AuO6Sc3 in P-1, neutral Au_Sc center (6-fold site), 30-atom cell by HSE06 => theoretical largest gap near EF 2.745 eV, theoretical occupied-unoccupied gap 2.745 eV